DFT results

formula & symmetry & case & method & remark & result & expt. \\
\hline
InB3N4 & P-4m2, tetragonal & - & optB86b-vdW & - & cell volume per atom 8 Å3/atom & - \\
Rh2CuAl & P4/mmm, tetragonal & - & r²SCAN & - & product of resistivity and electron mean free path in the ab plane 8.729 10⁻¹⁶ Ω m²; out-of-plane (c-axis) ρλ product 7.068 10⁻¹⁶ Ω m² & - \\
TiMo2Al & F-43m, cubic & - & EAM (force field) & - & lowest optical-branch frequency at the BZ center (negative for an imaginary mode) 170.5 cm⁻¹ & - \\
Ni2In & Fd-3m, cubic & - & HISS & - & calculated band-gap energy 0.0 eV & - \\
ordered Sc0.5Al0.5N & Pmc21, orthorhombic & uniaxial [010] strain of -0.75% & HSE06+BSE & - & real part of the complex refractive index at 589 nm with excitonic effects 2.488 & - \\
Na2TeBr4I2 & I4/m, tetragonal & - & HSE06 & - & calculated band-gap energy 2.0 eV & - \\
TiNbPd4 & Pmmm, orthorhombic & - & PBEsol & - & enthalpy of formation -0.5 eV/atom & - \\
VW2C2N & Amm2, orthorhombic & - & HSE06 & - & cell volume per atom 10 Å3/atom & - \\
wurtzite silicon carbide & - & applied [11-20]–[1-100] shear of +2.4% & r²SCAN & - & lowest optical-branch frequency at the BZ center (negative for an imaginary mode) 269.6 cm⁻¹ & - \\
In3Al4P4As3 & R3m, rhombohedral & - & mBEEF & - & cell volume per atom 24 Å3/atom & - \\
HfSeH2 & R-3m, rhombohedral & -3% isotropic strain within the (0001) plane & r²SCAN+rVV10 & - & cell volume per atom 12 Å3/atom & - \\
WRh2Ni & I4/mmm, tetragonal & - & PET-OMat-S (machine-learned potential) & without LO-TO splitting & top zone-centre optical mode 228 cm⁻¹ & - \\
La3Tl3SeS2Te3 & Cm, monoclinic & - & PBEsol & doubtful & electron effective mass m* 1.01 m_e & - \\
GaBr2I & C2/m & - & r²SCAN+D3(BJ) & - & lowest optical-branch frequency at the BZ center (negative for an imaginary mode) 25.48 cm⁻¹ & - \\
ordered Mg0.25Cd0.75PtIn & P-43m, cubic & - & r²SCAN+rVV10+SOC & - & N(E) within ~0.4 eV of EF 0.409 states/eV per atom; mixing energy relative to MgPtIn and CdPtIn in the F-43m structure -2.101 meV atom⁻¹ & - \\
ordered In0.6Ga0.2Al0.2As & Cm, monoclinic & - & r²SCAN & - & enthalpy of formation -0.4 eV/atom & - \\
Co3Ge & Pm-3m, cubic & - & PBEsol+DMFT & - & largest persistent d-electron local moment in the paramagnet 0.697 μ_B; maximum instantaneous local moment of a d shell 1.554 μ_B; quasiparticle mass renormalization 2.232 & - \\
ordered In0.5Al0.5P0.25Sb0.25As0.5 & Pm, monoclinic & - & r²SCAN & - & cell volume per atom 26 Å3/atom & - \\
CaGa2S2Te2 & C2, monoclinic & - & PET-OMAD-S+D3(BJ) (machine-learned potential) & - & K0 31 GPa & - \\
SiCN2 & Pmn21, orthorhombic & +2% isotropic strain within the (001) plane & r²SCAN & without LO-TO splitting & top zone-centre optical mode 1166 cm⁻¹ & - \\
CaB2SiO6 & R-3, rhombohedral & - & PBEsol & without LO-TO splitting & top zone-centre optical mode 1249 cm⁻¹ & - \\
LiO2Cl & C2/c, monoclinic & - & GAM & doubtful: it includes the strain energy of another functional's geometry & enthalpy of formation -0.6 eV/atom & - \\
CuAl3P2Se2 & P-4m2, tetragonal & -1% isotropic strain within the (001) plane & PET-OMat-S+D3(BJ) (machine-learned potential) & - & cell volume per atom 21 Å3/atom & - \\
CdInPS & R3m, rhombohedral & - & PBEsol & without LO-TO splitting & top zone-centre optical mode 313 cm⁻¹ & - \\
Ti2CuPd5 & I4/mmm & - & PBEsol & - & calculated band-gap energy 0.0 eV & - \\
bismuth oxide & R-3c, rhombohedral & - & DD-RSH-CAM & - & calculated Eg^dir 4.216 eV & Bi2O3 (β, tetragonal, P-421c): band gap = 2.58 eV \\
TaPd2Al & P4/mmm, tetragonal & biaxially strained by +2% in the (001) plane, cell otherwise fixed & HISS+SOC & without LO-TO splitting & top zone-centre optical mode 266 cm⁻¹ & - \\
GaAl4BP6 & Cm, monoclinic & - & PBEsol & - & harmonic average of the effective mass of holes over crystal directions 0.378 m_e; G_VRH 50.83 GPa; E_VRH 128.9 GPa; ν (Hill average) 0.268; calculated Vickers hardness (empirical relation) 7.675 GPa & - \\
ordered AgZnAl0.5In0.5Se3 & P1, triclinic & - & HSE12s & - & mixing energy relative to AgZnInSe3 and AgZnAlSe3 in the Cm structure 1.488 meV atom⁻¹ & - \\
KNaHgTe2 & I-4m2, tetragonal & - & GW (G0W0 from r²SCAN) & - & calculated band-gap energy 1.1 eV & - \\
Ca2H2O2ClBr & P3m1, trigonal & - & DSH & - & calculated band-gap energy 7.4 eV & - \\
ordered Mg0.2Cd0.8Se0.4Te0.6 & I-4m2, tetragonal & - & WC & - & cell volume per atom 31 Å3/atom & - \\